* LaCl<sub>3</sub>(10-10), reaction La(acac)3* → La vacancy + La(acac)3(g) at a top La atom (originally bonded to 8 Cl), lateral cell area of 1.96 nm²: RPBE//r2SCAN+rVV10 (remark: not checked against measurements) E<sub>des</sub> of the etch product -0.01 eV
* bare TiN(100) surface, reaction InMe3 → C3H8In* + H* (by C-H scission, with the H going to the surface's N; InMe3 = trimethylindium), in-plane cell area 1.16 nm², pressure of the gas 10 Pa: transition-state theory on r2SCAN+rVV10 (remark: this method missed its lab check on sticking probabilities; with estimated vibrations) log10 of the prefactor of the reaction from the adsorbed state in s⁻¹ at 250 °C 13.0, lg(k/s⁻¹) for the reaction starting from the adsorbed state, 250 °C 1.2
* Al<sub>2</sub>O<sub>3</sub>/As-terminated In<sub>0.5</sub>Ga<sub>0.5</sub>As(001), Ga atom (bonded to 4 As at 2.47 to 2.59 Å; 2.6 Å into the In0.5Ga0.5As from the interface) in a stack: r2SCAN ΔSCF on HSE06 geometries (remark: atoms' shifts narrowly missed their lab check; one small model of the interface; the alloy is an ordered stand-in) Ga 2p binding energy shift relative to the average inside the In<sub>0.5</sub>Ga<sub>0.5</sub>As layer 0.04 eV
* F adsorbed on Si(111):H, one H per top Si atom, 0.87 adsorbates per nm²: ωB97M-V//r2SCAN+rVV10 (remark: not checked against measurements; a bond of the surface opens) adsorption energy E<sub>ads</sub> (negative = exothermic) -3.17 eV, adsorption energy relative to ½ F<sub>2</sub> -2.35 eV
* β-Ga<sub>2</sub>O<sub>3</sub> (space group C2/m) doped with 1.6×10²¹ cm⁻³ H (2.78% substitution on the O sublattice), ordered array of neutral impurities, 3 nearest-neighbor Ga of which 1 tetrahedral, pure host's r2SCAN lattice, local symmetry C<sub>s</sub>, spin-orbit coupling neglected: TASK on r2SCAN geometries (remark: not checked against measurements; another form is close in energy, and other methods may prefer it) doping-induced shift of the lowest sublevel of the split valence band edge -0.083 eV, spectral weight in the lowest-energy level arising from valence band edge splitting 23 %, shift of the second-lowest VBM sublevel (doped − undoped) -0.030 eV, weight of the second-lowest split VBM level in the spectral function 65 %
* gaseous Si(iPr)2, name: diisopropylsilicon: ωB97M-V//ωB97X-D3(BJ) (remark: not checked against measurements) EA (adiabatic) 0.58 eV
* Si–Si bond breaking by HF attack on SiH(SiH<sub>3</sub>)<sub>2</sub>-SiH<sub>3</sub> in water (cluster model for Si), 3 additional explicit water molecules, 1 M etchant, direct pathway without adduct formation: ωB97M-V/SMD//B3LYP-D4 (remark: this method missed its lab check; the change with temperature is unreliable) ΔG‡ at 80 °C (maximum rise in G from the reactants or any prior minimum) 127.7 kJ mol⁻¹, log10 of the reaction rate per bond in 1/s from the Eyring equation at 80 °C with 1 M etchant -6.0
* solid Ru(C5H6ClO2)3 (C5H6ClO2 has SMILES CC(=O)C(Cl)=C(C)[O-]), molecular crystal, SG C2/c, 2 f.u./primitive cell, hypothetical packing modeled on the Fe analog: r2SCAN-D4//rev-vdW-DF2 (remark: the same calculation in rev-vdW-DF2 missed its lab check on differences between like compounds) magnitude of the static lattice energy (vibrations neglected) 136.7 kJ mol⁻¹, molar enthalpy of sublimation at T = 298 K, taken as the electronic sublimation energy minus 2RT 131.7 kJ mol⁻¹, van der Waals (D4) contribution to the static-lattice sublimation energy 92.7 kJ mol⁻¹